RuRh$_{6}$Pd (P4/mmm, No. 123), $\mathrm{Rh_{Pd}}^{0}$ center, 32-atom cell; DFT-HSE06; D(E) averaged from about 0.4 eV below to about 0.4 eV above E$_{F}$ 0.890 states/eV per atom
Cu2GaAlS2Se2 (C2), Cl substituting for S, 12.5% Cl; DFT-r2SCAN; total magnetization of the cell 1 Bohr magnetons; largest local spin magnetic moment μ$_{spin}$ 0.261 Bohr magnetons
BaRh2In (R-3m), (10-10) surface, 5.3 Å film; DFT-HSE06; WF 2.61 eV
PtPd3Bi8 (R-3), (0001) surface, 3.9 Å film; HISS (remark: doubtful); WF 3.96 eV
Rb$_{2}$PdBr$_{4}$Cl$_{2}$ (I4/mmm, No. 139), (101) slab, 11.8 Å film; r²SCAN+rVV10; E$_{surf}$ 0.18 J/m²
Ti$_{3}$Ni$_{3}$Ge$_{2}$Si (P$\bar{6}$2m, No. 189), $\mathrm{Si_{Ge}}^{0}$ center, 27-atom cell; DFT-PBEsol; D(E) averaged from about 0.4 eV below to about 0.4 eV above E$_{F}$ 0.708 states/eV per atom
CrGaSe$_{3}$ (P2$_{1}$/m, No. 11), 2D form, 1 layer; DFT-r2SCAN (remark: doubtful: it includes the strain energy of another functional's geometry); ΔE$_{f}$ -0.73 eV/atom
Sc$_{4}$Rh$_{3}$Cu (P4/mmm, No. 123); DFT-PBEsol; elastic stiffness coefficient c$_{33}$ 199.3 GPa; elastic stiffness coefficient c$_{44}$ 58.00 GPa; ν$_{VRH}$ 0.313; longitudinal acoustic velocity (polycrystalline average) 5.474 km s⁻¹; polycrystalline transverse sound velocity 2.856 km s⁻¹; elastic-constant Debye temperature T$_{D}$ 375.2 K
AgAu$_{2}$InSb$_{2}$ (P$\bar{4}$m2, No. 115), $\mathrm{Li_{Ag}}$ center, 1 in 4; r²SCAN+SOC (remark: doubtful: it includes the strain energy of another functional's geometry); ΔE$_{sub}$ -1.58 eV
AgIn$_{2}$SbSe$_{2}$ (I$\bar{4}$m2, No. 119); DFT-r2SCAN; spectral reflectance at 589 nm 27.54 %; refractive index at 589 nm 3.075; extinction coefficient k at 589 nm 0.606; refractive index at 193 nm 1.359; extinction coefficient k at 193 nm 1.801
Zr$_{3}$CoRh$_{2}$Cu$_{3}$Si$_{6}$ (F222, No. 22); MACE-MPA-0 (machine-learned potential); Hill shear modulus 75.25 GPa; Hill-averaged Young's modulus 195.7 GPa; highest Gamma-point phonon wavenumber of the calculated cell 454.9 cm⁻¹; enthalpy of mixing ΔH$_{mix}$ from the I$\bar{4}$m2 end members ZrRhCuSi$_{2}$ and ZrCoCuSi$_{2}$ 3.140 meV per atom; ν$_{VRH}$ 0.300; longitudinal acoustic velocity (polycrystalline average) 6.213 km s⁻¹
Au$_{6}$Cu (P4/mmm, No. 123), $\mathrm{v_{Au}}^{0}$ center (8-fold site), 28-atom cell; DFT-r2SCAN; D(E) averaged from about 0.4 eV below to about 0.4 eV above E$_{F}$ 0.267 states/eV per atom
Zn5S2SeTe2 (I-4m2), (100) surface, 4.0 Å film; DFT-PBEsol; ionization potential (IP) 5.11 eV
ordered Sc$_{0.5}$Al$_{0.5}$N (Pmm2, No. 25); DFT-r2SCAN; a 3.013 Å; b 4.374 Å; c-axis length 9.057 Å
ZrMoZn$_{4}$ (F$\bar{4}$3m, No. 216), $\mathrm{Zr_{Zn}}^{0}$ center, 24-atom cell; DFT (LDA) (remark: doubtful: the average over energy may be far from the value at the Fermi level itself, and can even change the other way); D(E) averaged from about 0.4 eV below to about 0.4 eV above E$_{F}$ 0.586 states/eV per atom
ordered In$_{0.6}$Ga$_{0.4}$P$_{0.8}$Sb$_{0.2}$ (P1, No. 1); DFT-HSE06; calculated largest energy gap near the Fermi level 1.069 eV; calculated energy of the lowest unoccupied state relative to the highest occupied state 1.069 eV
YNi$_{2}$Zn$_{3}$ (P6/mmm, No. 191); MS1; D(E) averaged from about 0.4 eV below to about 0.4 eV above E$_{F}$ 0.570 states/eV per atom
IrNi$_{5}$ (P$\bar{6}$2m, No. 189), (10$\bar{1}$0) slab, 3.8 Å film; HSE03; calculated band gap 0.00 eV
ordered Ba$_{0.5}$Ca$_{1.5}$SnSb$_{2}$ (C2, No. 5); DFT-r2SCAN (remark: doubtful: it includes the strain energy of another functional's geometry); ΔE$_{f}$ -0.78 eV/atom
VRu$_{4}$Ge$_{3}$ (I4/mmm, No. 139), (100) slab, 8.4 Å film; DFT-r2SCAN; D(E) averaged from about 0.2 eV below to about 0.2 eV above E$_{F}$ 0.355 states/eV per atom; largest local spin magnetic moment μ$_{spin}$ 0.000 Bohr magnetons
Ni6Zn2C (P4/mmm), neutral Ni vacancy (12-fold site), 36-atom cell, from the pure elements; DFT-r2SCAN; formation enthalpy 1.41 eV
YAgSnTe$_{3}$ (P2$_{1}$/m, No. 11); SOGGA11; calculated largest energy gap near the Fermi level 0.888 eV; calculated energy of the lowest unoccupied state relative to the highest occupied state 0.888 eV
Cu$_{2}$PtC$_{6}$N$_{8}$H$_{6}$ (P$\bar{3}$m1, No. 164), $\mathrm{C_{Cu}}^{0}$ center, 69-atom cell, from the pure elements; DFT (LDA) (remark: doubtful: it includes the strain energy of another functional's geometry); formation enthalpy 9.01 eV
HfZr2TiS8 (P2); mBEEF; calculated minimum direct band gap 1.240 eV